First-principles data

We ran GGA-PBE on TaRuCoIn in P4mm, tetragonal (in the TaRuCoAl lattice) (remark: doubtful) and found that its Drude plasma energy (along c) is 1.226 eV and its resistivity times mean free path, ρλ (along c) is 147.5 10⁻¹⁶ Ω m².

We ran GGA-PBEsol on NiRhCo$_2$ in P3m1, trigonal (in the RuRhCo$_2$ lattice) and found that its Drude plasma energy (along c) is 4.450 eV, its resistivity times mean free path, ρλ (mean over directions) is 7.065 10⁻¹⁶ Ω m², its resistivity times mean free path, ρλ (in the basal plane) is 6.166 10⁻¹⁶ Ω m² and its resistivity times mean free path, ρλ (along c) is 9.970 10⁻¹⁶ Ω m².

We ran GGA-PBEsol on MnNiCoPd in P4mm, tetragonal and found that its Drude plasma energy (along c) is 4.896 eV, its resistivity times mean free path, ρλ (mean over directions) is 8.931 10⁻¹⁶ Ω m², its resistivity times mean free path, ρλ (in the basal plane) is 7.583 10⁻¹⁶ Ω m² and its resistivity times mean free path, ρλ (along c) is 13.85 10⁻¹⁶ Ω m².

When FeCo$_2$Ni in P$\bar{6}$m2, hexagonal is calculated with GGA-PBEsol, the Drude plasma energy (along c) is 5.011 eV, the resistivity times mean free path, ρλ (mean over directions) is 6.567 10⁻¹⁶ Ω m², the resistivity times mean free path, ρλ (in the basal plane) is 6.080 10⁻¹⁶ Ω m² and the resistivity times mean free path, ρλ (along c) is 7.821 10⁻¹⁶ Ω m².

When CoNi$_2$Pd in P3m1, trigonal (in the CoNi$_2$Cu lattice) is calculated with GGA-PBEsol, the Drude plasma energy (along c) is 5.691 eV, the resistivity times mean free path, ρλ (mean over directions) is 5.247 10⁻¹⁶ Ω m², the resistivity times mean free path, ρλ (in the basal plane) is 4.638 10⁻¹⁶ Ω m² and the resistivity times mean free path, ρλ (along c) is 7.116 10⁻¹⁶ Ω m².

We ran GGA-PBEsol on MnFe$_3$ in P4/mmm, tetragonal and found that its Drude plasma energy (along c) is 5.075 eV, its resistivity times mean free path, ρλ (mean over directions) is 7.207 10⁻¹⁶ Ω m², its resistivity times mean free path, ρλ (in the basal plane) is 6.983 10⁻¹⁶ Ω m² and its resistivity times mean free path, ρλ (along c) is 7.701 10⁻¹⁶ Ω m².

We ran GGA-PBE on CoPtNi$_2$ in R3m, rhombohedral and found that its Drude plasma energy (along c) is 5.042 eV, its resistivity times mean free path, ρλ (mean over directions) is 5.903 10⁻¹⁶ Ω m², its resistivity times mean free path, ρλ (in the basal plane) is 4.995 10⁻¹⁶ Ω m² and its resistivity times mean free path, ρλ (along c) is 9.271 10⁻¹⁶ Ω m².

When CoIr in P6$_3$/mmc, hexagonal is calculated with GGA-PBE (remark: not the ground state), the Drude plasma energy (along c) is 5.786 eV, the resistivity times mean free path, ρλ (mean over directions) is 5.482 10⁻¹⁶ Ω m², the resistivity times mean free path, ρλ (in the basal plane) is 5.823 10⁻¹⁶ Ω m² and the resistivity times mean free path, ρλ (along c) is 4.908 10⁻¹⁶ Ω m².

We ran GGA-PBE on CoPd in P$\bar{6}$m2, hexagonal and found that its Drude plasma energy (along c) is 5.867 eV, its resistivity times mean free path, ρλ (mean over directions) is 7.212 10⁻¹⁶ Ω m², its resistivity times mean free path, ρλ (in the basal plane) is 6.836 10⁻¹⁶ Ω m² and its resistivity times mean free path, ρλ (along c) is 8.104 10⁻¹⁶ Ω m².

We ran GGA-PBEsol on CoAl in P3m1, trigonal and found that its Drude plasma energy (along c) is 4.954 eV, its resistivity times mean free path, ρλ (mean over directions) is 8.947 10⁻¹⁶ Ω m², its resistivity times mean free path, ρλ (in the basal plane) is 8.393 10⁻¹⁶ Ω m² and its resistivity times mean free path, ρλ (along c) is 10.31 10⁻¹⁶ Ω m².

We ran GGA-PBEsol on CoRu in P4/nmm and found that its Drude plasma energy (along c) is 6.584 eV, its resistivity times mean free path, ρλ (mean over directions) is 4.249 10⁻¹⁶ Ω m², its resistivity times mean free path, ρλ (in the basal plane) is 3.783 10⁻¹⁶ Ω m² and its resistivity times mean free path, ρλ (along c) is 5.639 10⁻¹⁶ Ω m².

We ran GGA-PBE on PdPtNi$_2$ in P4mm, tetragonal and found that its Drude plasma energy (along c) is 5.158 eV, its resistivity times mean free path, ρλ (mean over directions) is 6.792 10⁻¹⁶ Ω m², its resistivity times mean free path, ρλ (in the basal plane) is 6.098 10⁻¹⁶ Ω m² and its resistivity times mean free path, ρλ (along c) is 8.793 10⁻¹⁶ Ω m².